DFT results

According to r2SCAN meta-GGA, DyAgZrS4 (space group Imma) has a number of 4d electrons per silver atom in filled states of 9.8, a VBM-referenced center of mass of the occupied Ag 4d partial DOS of -2.96 eV, a number of 5d electrons per dysprosium atom in filled states of 1.8, a number of 4d electrons per zirconium atom in filled states of 2.5, a number of 3p electrons per sulfur atom in filled states of 4.7 and a VBM-referenced center of mass of the occupied S 3p partial DOS of -2.62 eV.
According to r2SCAN+rVV10, the cesium lithium thallium chloride Cs2LiTlCl6 (space group Fm-3m, #225) has an enthalpy of formation of -1.82 eV/atom.
At the r2SCAN + spin-orbit coupling level, the potassium beryllium scandium fluoride KBeScF6 (space group P21/m, #11) shows a valence-band spin splitting of 0.00 meV, a linear-in-k valence-band spin-splitting parameter of 0.00 eV Å, a CB spin splitting of 0.00 meV and a linear spin-splitting coefficient of the conduction band of 0.00 eV Å.
At the r2SCAN+rVV10 level, K2Pa2NpSe6 (space group C2/m) shows a number of 5f electrons per neptunium atom in filled states of 4.2, a VBM-referenced center of mass of the occupied Np 5f partial DOS of -1.50 eV, a number of 4p electrons per selenium atom in filled states of 4.6 and a VBM-referenced center of mass of the occupied Se 4p partial DOS of -3.66 eV.
At the r2SCAN meta-GGA level, ScPd4Ag3 intermetallic (space group I4/mmm, #139) shows an average Bader volume of Sc of 10.0 Å^3, an average Bader volume of Pd of 17.7 Å^3 and an average Bader volume of Ag of 16.3 Å^3.
According to r2SCAN meta-GGA, the lanthanum rhodium copper phosphide La2Rh4CuP3 (space group P-4m2, #115) has a PDOS(E_F) of lanthanum 5d orbitals per eV per atom of La of 0.38, a PDOS(E_F) of lanthanum 4f orbitals per eV per atom of La of 0.059, a PDOS(E_F) of rhodium 4d orbitals per eV per atom of Rh of 0.53, a PDOS(E_F) of copper 3d orbitals per eV per atom of Cu of 0.13 and a PDOS(E_F) of phosphorus 3p orbitals per eV per atom of P of 0.25.
According to r2SCAN+U, Rb2GeVF6 (space group Fm-3m, #225) has a m_e* of 0.88 m0.
According to r2SCAN meta-GGA, WCoLa3O6S3 (space group P63/m, #176) has a number of 5d electrons per tungsten atom in filled states of 3.0, a VBM-referenced center of mass of the occupied W 5d partial DOS of -5.80 eV, a number of 2p electrons per oxygen atom in filled states of 4.8, a VBM-referenced center of mass of the occupied O 2p partial DOS of -3.71 eV, a number of 3p electrons per sulfur atom in filled states of 4.6 and a VBM-referenced center of mass of the occupied S 3p partial DOS of -2.62 eV.